First-principles data

Ag2Al in Cmcm; HSE06; density of states within about 0.2 eV of the Fermi level 0.243 states/eV per atom
Al5Ge in Cmmm; HSE06; theoretical band gap 0.0 eV
VAl2 in Cmmm; WC; density of states within about 0.2 eV of the Fermi level 0.710 states/eV per atom
PdNiP in P-62m; PET-OMat-S (machine-learned potential); volume 13 Å³/atom
Cu3SrS3O in Pm; HSE06; volume 20 Å³/atom
InV2 in I4/mmm; HISS; volume 16 Å³/atom
AuNa4IBrCl in P2/m, +0.8% [001] uniaxial strain; HSE06; theoretical smallest direct gap 2.862 eV
Ag2CdGeTe4 in I-4; PBEsol; formation energy -0.1 eV/atom
KNa2CuO2 in I4/mmm; HSE06+BSE; binding energy of the lowest direct exciton 1.810 eV; energy of the lowest bright exciton 2.881 eV
Cu3Zn in Fm-3m; r2SCAN; lowest optical phonon at the zone centre (negative if imaginary) 163.5 cm⁻¹
HgZnAg8Ba2 in P-6m2; PET-MAD-S 1.6 (machine-learned potential); elastic constant C44 21.92 GPa; Poisson's ratio (Hill average) 0.343; longitudinal speed of sound in a polycrystal 3.104 km/s; transverse speed of sound in a polycrystal 1.517 km/s; elastic Debye temperature 178.6 K
Zn2Cd2S3Te in R3m; B3PW91; theoretical smallest direct gap 0.858 eV
Li3SbTe4 in I-42m; MACE-MPA-0 (machine-learned potential); lowest optical phonon at the zone centre (negative if imaginary) 35.70 cm⁻¹
SnC in P42/mnm; GAM (remark: without LO-TO splitting); highest zone-center phonon frequency 656 cm-1
SnAuPd4 in C2/m, +0.75% [001] uniaxial strain; HSE06 (remark: without LO-TO splitting); highest zone-center phonon frequency 198 cm-1
K2GeH6 in P-3m1; r2SCAN; static dielectric constant 8
Hf3N4 in C2/m, -0.75% biaxial strain in the (001) plane; HSE12s; theoretical band gap 1.9 eV; vs measured: unstrained Hf3N4 (cubic Th3P4 type, I-43d): band gap = 1.8 eV (nearly direct; spectroscopy combined with theory, soft X-ray spectroscopy)
Pb2SrBaO6 in Imm2; r2SCAN; volume 15 Å³/atom
TaRb2Cl3F in Immm; PBEsol; lowest optical phonon at the zone centre (negative if imaginary) 36.41 cm⁻¹
GaInTe2 in I4/mcm, -1% [100] uniaxial strain; BEEF-vdW (remark: doubtful: the gap is so narrow that the bands may be crossed or inverted); theoretical band gap 0.1 eV
CdThNAs in R-3m; PBEsol; lowest optical phonon at the zone centre (negative if imaginary) 62.17 cm⁻¹
ZnMgSi2P4 in I-4; PET-MAD-S 1.6+D3(BJ) (machine-learned potential); formation energy -0.4 eV/atom
Sr2OTe in P4/nmm; r²SCAN+D4; formation energy -2.5 eV/atom
Ga2ZnMgSr in I-4m2, at a pressure of 3 GPa; WC; volume 21 Å³/atom
Ga2CdTi in P4/mmm; HSE06; density of states within about 0.2 eV of the Fermi level 0.279 states/eV per atom; mean Fermi velocity 7.012 10⁵ m/s; shear modulus (Hill average) 53.09 GPa; Young's modulus (Hill average) 135.6 GPa; elastic constant C11 176.0 GPa; elastic constant C12 63.45 GPa
ScCdInO4 in R3m; HSE06; theoretical smallest direct gap 2.756 eV
AlMo2Ti3 in P4/mmm; PET-OMat-S (machine-learned potential); lowest optical phonon at the zone centre (negative if imaginary) 64.81 cm⁻¹
Ga6InP7 in R3m, +2% isotropic strain within the (0001) plane; PBEsol; volume 21 Å³/atom
Al2GaP2As in P3m1, at a pressure of 0.5 GPa; HSE06; theoretical band gap 2.1 eV
BiInO2 in C2/m; PBEsol; density 8.852 g/cm³; mean distance to the nearest neighbour 2.249 Å; lattice constant a 5.810 Å; lattice constant b 3.332 Å; lattice constant c 7.164 Å; β of the conventional cell 105.7 °
TiWVC3 in P3m1; HSE06 (remark: without LO-TO splitting); highest zone-center phonon frequency 703 cm-1
CoRh2Au in I-4m2; PBEsol; bulk modulus 224 GPa